At the DFT (r2SCAN) level, KNaEuNbO$_5$ (P4/nmm, No. 129) shows a ⟨V$_{Bader}$⟩(K) of 19.9 Å3, a ⟨V$_{Bader}$⟩(Na) of 8.0 Å3, a ⟨V$_{Bader}$⟩(Eu) of 14.9 Å3, a ⟨V$_{Bader}$⟩(Nb) of 10.2 Å3 and a ⟨V$_{Bader}$⟩(O) of 15.9 Å3. At the DFT (r2SCAN) level, Ca5PtGa2 (I4/mcm) shows a ⟨V$_{Bader}$⟩(Ca) of 17.0 Å3, a ⟨V$_{Bader}$⟩(Pt) of 56.1 Å3 and a ⟨V$_{Bader}$⟩(Ga) of 38.4 Å3. At the r²SCAN+U level, CaFeV(P$_2$O$_7$)$_2$ (P1, No. 1) shows a ⟨V$_{Bader}$⟩(Ca) of 12.4 Å3, a ⟨V$_{Bader}$⟩(Fe) of 7.8 Å3, a ⟨V$_{Bader}$⟩(V) of 8.1 Å3, a ⟨V$_{Bader}$⟩(P) of 2.8 Å3 and a ⟨V$_{Bader}$⟩(O) of 15.8 Å3. According to DFT (r2SCAN), Ta$_3$Mo$_8$ (C2/m, No. 12) has a ⟨V$_{Bader}$⟩(Ta) of 15.2 Å3 and a ⟨V$_{Bader}$⟩(Mo) of 16.6 Å3. At the DFT (r2SCAN) level, La$_3$Y$_4$In$_4$ (Immm, No. 71) shows a ⟨V$_{Bader}$⟩(La) of 29.7 Å3, a ⟨V$_{Bader}$⟩(Y) of 21.3 Å3 and a ⟨V$_{Bader}$⟩(In) of 45.3 Å3. According to r²SCAN+U, Ba$_4$LaMn$_3$O$_{12}$ (R-3m, No. 166) has a ⟨V$_{Bader}$⟩(Ba) of 23.2 Å3, a ⟨V$_{Bader}$⟩(La) of 17.6 Å3, a ⟨V$_{Bader}$⟩(Mn) of 6.6 Å3 and a ⟨V$_{Bader}$⟩(O) of 13.5 Å3. At the DFT (r2SCAN) level, Sc$_2$RuSn (P4/mmm, No. 123) shows a ⟨V$_{Bader}$⟩(Sc) of 11.4 Å3, a ⟨V$_{Bader}$⟩(Ru) of 25.2 Å3 and a ⟨V$_{Bader}$⟩(Sn) of 30.9 Å3. At the DFT (r2SCAN) level, SrCdP$_4$O$_{12}$ (P2$_1$/c, No. 14) shows a ⟨V$_{Bader}$⟩(Sr) of 17.4 Å3, a ⟨V$_{Bader}$⟩(Cd) of 14.9 Å3, a ⟨V$_{Bader}$⟩(P) of 2.8 Å3 and a ⟨V$_{Bader}$⟩(O) of 16.0 Å3.